According to HSE, sulfur incorporated on the oxygen sublattice in monoclinic ZrO2 (P21/c, #14) (on the 4e site with 3 Zr + 1 O neighbours at a mean 2.21 Å) has a nearest-neighbour distance dNN of S (neighbour: Zr), charge 0 of 2.40 Å, an off-centre displacement of the S atom at charge 0 of 0.78 Å, a nearest-neighbour distance dNN of S (neighbour: Zr), charge -2 of 2.40 Å and an off-centre displacement of the S atom at charge -2 of 1.15 Å.